Simulation summary

PET-OMat-S (machine-learned potential) predicts that La substituting for Th in ThPt2 in Fd-3m (1 in 8) has a substitution energy of -0.32 eV.